First-principles data

GGA-PBEsol predicts that Y8Ge5Te (#82) has a density of states within about 0.4 eV of the Fermi energy of 0.663 states/eV per atom.
HSE gives a substitutional aluminum impurity at the silicon site (Al_Si) (site 5 of 5) in Sn5Ge2Si5 (#156) (1 in 15) a density of states within about 0.4 eV of the Fermi energy of 0.081 states/eV per atom.
HSE predicts that the (110) face of Y3Co2Ni (#123) (7.0 Å film) has a density of states within about 0.2 eV of the Fermi energy of 0.592 states/eV per atom, a spin polarization around the Fermi energy of -19.48 % and a largest on-site spin moment of 1.742 Bohr magnetons.
B1WC gives Pb2HfSnO6 (#146) a theoretical max. energy gap near EF of 4.028 eV and a theoretical electronic gap between occupied and empty levels of 4.028 eV.
r2SCAN-L gives a substitutional tungsten impurity at the molybdenum site (W_Mo) in MoCu2Al6 (#164) (1 in 4) (remark: doubtful: it includes the strain energy of another functional's geometry) a substitution energy of 0.7 eV.
HSE predicts that a substitutional magnesium impurity at the silicon site (Mg_Si) in Cr3Si-type Nb3Si (1 in 8) has a substitution energy of 2.8 eV.
r2SCAN+SOC gives Sc3Pt3CuGe2 (#189) a theoretical band gap of 0.0 eV.
DFT-LDA gives Y8PTe4Se3 (#166) a density of states within about 0.4 eV of the Fermi energy of 0.393 states/eV per atom.
BEEF-vdW predicts that BaNiRuGe2 (#119) (remark: doubtful: it includes the strain energy of another functional's geometry) has an E_f of -0.5 eV atom⁻¹.
DFT-LDA gives the (001) face of Rh2MoO6 (#136) (9.0 Å film) a density of states within about 0.2 eV of the Fermi energy of 0.609 states/eV per atom.
SG4 gives the (010) face of Cs2BeO2 (#12) (8.8 Å film) (remark: doubtful: it includes the strain energy of another functional's geometry) a surface formation energy of 0.1 J/m2.
GGA-PBEsol predicts that the (110) face of Ti2NbIn (#123) (7.1 Å film) has a vacuum work function of 4.4 eV.
r2SCAN+D3(BJ) gives Al2S3 (Cmc21) a reciprocal of the direction-averaged inverse hole effective mass of 1.048 m₀, a Voigt–Reuss–Hill shear modulus of 26.28 GPa, a VRH Young's modulus of 66.14 GPa and an isotropic Poisson ratio (VRH) of 0.259.
r²SCAN predicts that a neutral yttrium monovacancy (V_Y) (site 3 of 3) in Y3Sc2In2N7 (#44) (28-atom cell, from the pure elements) has an E_form of 9.3 eV.
SevenNet-l3i5 (machine-learned potential) predicts that La4PSbAs2 (Cmmm) has a volume per atom of 31 Å^3/atom.
r2SCAN+D3(BJ) gives Sn2TiS4Te2 (#12) an E_f of -0.7 eV atom⁻¹.
r²SCAN predicts that a substitutional iron impurity at the aluminum site (Fe_Al) (site 1 of 2) in In4Al2P3As3 (#156) (1 in 8) has a net magnetic moment of the simulation cell (spin only) of 5 Bohr magnetons and a largest on-site spin moment of 3.690 Bohr magnetons.
HSE gives the (101) face of V3Rh2 (#139) (8.6 Å film) a density of states within about 0.2 eV of the Fermi energy of 0.537 states/eV per atom.
HSE predicts that a neutral tin-on-germanium antisite (Sn_Ge) (site 5 of 6) in Sn7Ge6Si3 (#156) (48-atom cell) has a density of states within about 0.4 eV of the Fermi energy of 0.098 states/eV per atom.
HISS predicts that the (11-20) face of La2NiTiO6 (#148) (5.6 Å film) (remark: not the ground state) has a magnetization M of 0.2 μB/atom.
SG4 predicts that Ca2MgAg3Al4 (#21) has a density of states within about 0.4 eV of the Fermi energy of 0.498 states/eV per atom.
r²SCAN predicts that a neutral strontium monovacancy (V_Sr) in SrPdSb (#109) (30-atom cell, from the pure elements) has an E_form of 4.1 eV.
DFT-LDA gives the (10-10) face of AgAl5 (#164) (5.0 Å film) a theoretical band gap of 0.0 eV.
HSE gives the (010) face of Co4PdNi (#38) (7.6 Å film) a magnetization M of 1.5 μB/atom.